HgIn4Sb4Te (space group R3m), on the lattice of HgIn4As4Te | r2SCAN+D3(BJ) | computed band-gap energy: 0.70 eV
hexagonal UPt₂Al₃ (space group #191) | rMS-RPBEl (remark: not the ground state) | DOS within ~0.2 eV of EF: 0.924 states/eV per atom | degree of spin polarisation around EF: 51.93 % | largest local magnetic moment (spin contribution): 1.988 μ_B
rhombohedral Be₂Mg₃Se₂Te₃ (space group #160) | MGGAC (remark: doubtful) | effective mass of electrons: 0.31 mₑ
orthorhombic Mn₂Co₂Ni₃ (space group #65) | HSE06 (remark: not the ground state) | computed band-gap energy: 0.00 eV
Hf2V2C3 (space group C2/m) | PBEsol | average volume per atom: 11.9 Å³ per atom
Sn2PtS6, sheet | r2SCAN (remark: without LO-TO splitting) | highest-frequency Γ mode without LO–TO splitting: 343 cm^-1
monoclinic Cd₂Zn₄SSe₅ (space group #8) | HSE06 | lattice parameter a: 13.59 angstrom | lattice parameter b: 4.092 angstrom | unit cell dimension c: 11.65 angstrom | ρ: 5.179 g cm⁻³ | mean NN distance: 2.460 angstrom | cell angle beta (conventional cell): 115.4 deg
orthorhombic LaEuAg₂Cu₂Ge₄ (space group #21) | r2SCAN (remark: without LO-TO splitting) | highest-frequency Γ mode without LO–TO splitting: 242 cm^-1
triclinic C₆H₄ClAs₃ (space group #2) | rVV10 | computed band-gap energy: 0.94 eV
cubic MnTaMoIr (space group #216) | PBEsol | second-order elastic constant C12: 188.7 GPa | second-order elastic constant C44: 126.0 GPa | largest local magnetic moment (spin contribution): 2.956 μ_B | ν (Hill average): 0.307 | polycrystalline P-wave velocity: 5.173 km s⁻¹ | shear sound speed (polycrystalline): 2.728 km s⁻¹
rhombohedral ordered Hg₀.₅Zn₀.₅S₀.₂₅Se₀.₇₅ (space group #160) | Stillinger-Weber (force field) | bulk modulus B: 64 GPa
orthorhombic Sc₅Sb (space group #65), under an applied pressure of 2 GPa | r2SCAN | DOS within ~0.2 eV of EF: 1.478 states/eV per atom
tetragonal U₂OsC₂ (space group #139), (001) in-plane biaxial strain of +3.6% | r2SCAN (remark: doubtful; without LO-TO splitting) | highest-frequency Γ mode without LO–TO splitting: 616 cm^-1
rhombohedral CoRhAl₅ (space group #160) | PET-OMat-S (machine-learned potential) | lowest zone-center optical phonon frequency (negative if imaginary): 52.08 cm^-1
Sr2LaTaO6 (space group R-3), on the lattice of Ba2LaTaO6 | PBEsol | computed band-gap energy: 3.59 eV
rhombohedral ScFeCr₂O₆ (space group #146) | LAK (remark: not the ground state; doubtful: it includes the strain energy of another functional's geometry) | E_form: -2.65 eV per atom